{"compound": "titanium nitride", "space_group": "No. 225", "system": "mode I cleavage on (211), separated between two adjacent mixed Ti–N layers, originally 0.86 Å apart", "method": "PBEsol on rescaled r²SCAN geometries", "remark": "not checked against measurements", "relaxed work of separation W_sep in the 1×1 surface cell (both surfaces combined) [J/m^2]": 6.40, "ideal work of separation W_sep to create two unrelaxed surfaces [J/m^2]": 8.31, "maximum traction under rigid separation (estimated at the r2SCAN peak-traction opening) [GPa]": 55.1}
{"compound": "Al", "space_group": "Fm-3m", "system": "cleavage through a sheet of Re on Al sites in the (111) plane, 3.63 Re per nm² or 1 per 4 primitive cells of the plane, neutral cell, cut between atomic planes 2.30 Å apart", "method": "r²SCAN+rVV10 on r²SCAN geometries", "remark": "not checked against measurements", "Griffith work of fracture after relaxation (both fracture surfaces together) [J/m^2]": 2.61}
{"compound": "beryllium", "space_group": "No. 194", "system": "mode I cleavage on (11-20), cleaved between atomic layers spaced 1.13 Å apart", "method": "PBEsol on rescaled r²SCAN geometries", "remark": "not checked against measurements", "relaxed work of separation W_sep in the 1×1 surface cell (both surfaces combined) [J/m^2]": 4.62, "ideal work of separation W_sep to create two unrelaxed surfaces [J/m^2]": 4.74, "maximum traction under rigid separation (estimated at the r2SCAN peak-traction opening) [GPa]": 34.3}
{"compound": "copper", "space_group": "No. 225", "system": "cleavage fracture on a (111) plane decorated with Ta_Cu substitutional defects, 4.52 Ta atoms/nm² (1 per 4 primitive surface cells), charge-neutral supercell, cleaved between atomic layers 2.06 Å apart", "method": "RPBE on rescaled r²SCAN geometries", "remark": "not checked against measurements", "Griffith work of fracture after relaxation (both fracture surfaces together) [J/m^2]": 2.45}
{"compound": "Co", "space_group": "P63/mmc", "system": "cleavage through a sheet of P on Co sites in the (0001) plane, 4.78 P per nm² or 1 per 4 primitive cells of the plane, neutral cell, cut between atomic planes 1.98 Å apart", "method": "PBEsol", "remark": "not checked against measurements", "Griffith work of fracture after relaxation (both fracture surfaces together) [J/m^2]": 4.34}
{"compound": "NiSi", "space_group": "Pnma", "system": "cleavage on the (001) plane, MnP-type structure, axes b < a < c, cut between atomic planes 0.93 Å apart, with Si outermost on both sides", "method": "r2SCAN", "remark": "not checked against measurements", "relaxed work of separation W_sep in the 1×1 surface cell (both surfaces combined) [J/m^2]": 4.14, "ideal work of separation W_sep to create two unrelaxed surfaces [J/m^2]": 4.39, "maximum traction under rigid separation [GPa]": 30.7, "displacement jump at peak traction [Å]": 0.6, "rigid W_sep per broken bond [eV]": 0.59}
{"compound": "hafnium disilicide", "space_group": "No. 63", "system": "mode I cleavage on (001), C49 structure, axes c < a < b, cut between atomic planes 1.82 Å apart, with Hf and Si outermost on both sides", "method": "PBEsol on rescaled r²SCAN geometries", "remark": "not checked against measurements", "relaxed work of separation W_sep in the 1×1 surface cell (both surfaces combined) [J/m^2]": 3.35, "ideal work of separation W_sep to create two unrelaxed surfaces [J/m^2]": 3.66, "maximum traction under rigid separation (estimated at the r2SCAN peak-traction opening) [GPa]": 31.2}
{"compound": "rhodium", "space_group": "No. 225", "system": "cleavage fracture on a (111) plane decorated with Li_Rh substitutional defects, 4.0 Li atoms/nm² (1 per 4 primitive surface cells), charge-neutral supercell, cleaved between atomic layers 2.19 Å apart", "method": "r2SCAN", "remark": "not checked against measurements", "Griffith work of fracture after relaxation (both fracture surfaces together) [J/m^2]": 4.31}
{"compound": "ruthenium", "space_group": "No. 194", "system": "cleavage fracture on a (0001) plane decorated with Mg_Ru substitutional defects, 3.95 Mg atoms/nm² (1 per 4 primitive surface cells), charge-neutral supercell, cleaved between atomic layers 2.13 Å apart", "method": "PBEsol on rescaled r²SCAN geometries", "remark": "not checked against measurements", "Griffith work of fracture after relaxation (both fracture surfaces together) [J/m^2]": 5.07}
{"compound": "iridium", "space_group": "No. 225", "system": "mode I cleavage on (211), cleaved between atomic layers spaced 0.78 Å apart", "method": "PBEsol on rescaled r²SCAN geometries", "remark": "not checked against measurements", "relaxed work of separation W_sep in the 1×1 surface cell (both surfaces combined) [J/m^2]": 6.37, "ideal work of separation W_sep to create two unrelaxed surfaces [J/m^2]": 6.70, "maximum traction under rigid separation (estimated at the r2SCAN peak-traction opening) [GPa]": 43.4}
{"compound": "platinum dialuminide", "space_group": "No. 225", "system": "mode I cleavage on (111), CaF2 prototype, two Al-terminated surfaces, initial interplanar distance 1.70 Å at the cleavage plane", "method": "RPBE on rescaled r²SCAN geometries", "remark": "not checked against measurements", "relaxed work of separation W_sep in the 1×1 surface cell (both surfaces combined) [J/m^2]": 2.06, "ideal work of separation W_sep to create two unrelaxed surfaces [J/m^2]": 2.26, "maximum traction under rigid separation (estimated at the r2SCAN peak-traction opening) [GPa]": 15.8}
{"compound": "tantalum nitride", "space_group": "No. 187", "system": "mode I cleavage on (10-10), WC-type lattice, fracture surfaces ending in N and Ta respectively, their top layers 1.70 Å apart in the bulk", "method": "r2SCAN", "remark": "not checked against measurements", "relaxed work of separation W_sep in the 1×1 surface cell (both surfaces combined) [J/m^2]": 4.19, "ideal work of separation W_sep to create two unrelaxed surfaces [J/m^2]": 6.96, "maximum traction under rigid separation [GPa]": 62.8, "displacement jump at peak traction [Å]": 0.51, "rigid W_sep per broken bond [eV]": 1.84}
{"compound": "NbAl3", "space_group": "I4/mmm", "system": "cleavage on the (100) plane, D022 structure, cut between atomic planes 1.92 Å apart, with Nb and Al outermost on both sides", "method": "PBEsol on rescaled r²SCAN geometries", "remark": "not checked against measurements", "relaxed work of separation W_sep in the 1×1 surface cell (both surfaces combined) [J/m^2]": 4.37, "ideal work of separation W_sep to create two unrelaxed surfaces [J/m^2]": 4.47, "maximum traction under rigid separation (estimated at the r2SCAN peak-traction opening) [GPa]": 30.0}
{"compound": "niobium carbide", "space_group": "No. 225", "system": "mode I cleavage on (211), a cut that shares one atomic plane's atoms between the two sides, with C outermost on one side and Nb on the other", "method": "RPBE on rescaled r²SCAN geometries", "remark": "not checked against measurements; may be of another magnetic state; may depend on the slab's thickness", "relaxed work of separation W_sep in the 1×1 surface cell (both surfaces combined) [J/m^2]": 4.87}
{"compound": "iron monoaluminide", "space_group": "No. 221", "system": "mode I cleavage on (110), separated between two adjacent mixed Fe–Al layers, originally 2.01 Å apart", "method": "r2SCAN", "remark": "not checked against measurements; a lower, probably false magnetic state was set aside", "relaxed work of separation W_sep in the 1×1 surface cell (both surfaces combined) [J/m^2]": 4.83, "ideal work of separation W_sep to create two unrelaxed surfaces [J/m^2]": 5.28, "maximum traction under rigid separation [GPa]": 38.2, "displacement jump at peak traction [Å]": 0.6, "rigid W_sep per broken bond [eV]": 0.47}
{"compound": "magnesium oxide", "space_group": "No. 225", "system": "mode I cleavage on (210), separated between two adjacent mixed Mg–O layers, originally 0.94 Å apart", "method": "r²SCAN+rVV10 on r²SCAN geometries", "remark": "not checked against measurements", "relaxed work of separation W_sep in the 1×1 surface cell (both surfaces combined) [J/m^2]": 4.11, "ideal work of separation W_sep to create two unrelaxed surfaces [J/m^2]": 4.67, "maximum traction under rigid separation (estimated at the r2SCAN peak-traction opening) [GPa]": 30.5}